Simulation summary

PET-MAD-S 1.6 (machine-learned potential) gives ordered Ta$_{0.5}$Nb$_{0.5}$Re in P2/m a heat of formation of -0.20 eV per atom.
DFT (PBEsol) predicts that a 2D sheet of ordered W$_{0.5}$Mo$_{0.5}$Se$_{2}$ (+2.4% uniaxial strain along a shortest lattice vector) has a total energy per atom referenced to zero strain of 5.978 meV/atom and a uniaxial stress as force per unit width (positive for tension) of 2.566 N/m.
DFT (LDA) gives Ta2Nb3C5 in C2/m (on the lattice of Ta2Nb3N5) a density of states N(E) averaged over approximately E$_{F}$ ± 0.2 eV of 0.328 states/eV per atom.
vdW-DF-cx gives SnZnO$_{2}$ in P4mm an orientationally averaged effective hole mass (harmonic average) of 1.107 m₀.
DFT (PBEsol) gives ordered Zr$_{0.75}$Hf$_{0.25}$O$_{2}$ in Pmm2 (+1% uniaxial strain along [001]) a total energy per atom referenced to zero strain of 0.842 meV/atom and a tension-positive uniaxial stress of 2.864 GPa.
DFT (PBEsol) gives BiAgMg$_{2}$O$_{4}$ in Pmc2$_{1}$ a heat of formation of -1.54 eV per atom.
DFT (PBE) gives ordered Cd$_{0.5}$Zn$_{0.5}$O in Cm (-1.5% biaxial strain in the (001) plane) a volume per atom of 14.4 Å3/atom.
DFT (LDA) predicts that SiC in P6$_{3}$/mmc has a heat of formation of 0.46 eV per atom. Experiment gives SiC (3C, F-43m) a formation enthalpy of -62.7 kJ/mol (298 K).
PET-MAD-S 1.6 (machine-learned potential) predicts that Bi$_{2}$SbS$_{3}$ in P$\bar{3}$m1 (at 1 GPa) has a volume per atom of 23.8 Å3/atom.
LAK predicts that Ta$_{3}$Hf in Cmmm (+1.5% uniaxial strain along [001]) has a density of states N(E) averaged over approximately E$_{F}$ ± 0.2 eV of 1.353 states/eV per atom.
hybrid DFT (HSE06) predicts that α-GaN has a theoretical band gap of 3.24 eV. When it is measured, the band gap is 3.4 eV (2H).
vdW-DF-cx predicts that ordered Sc$_{0.5}$Ga$_{0.5}$N in R$\bar{3}$m has a volume per atom of 10.5 Å3/atom.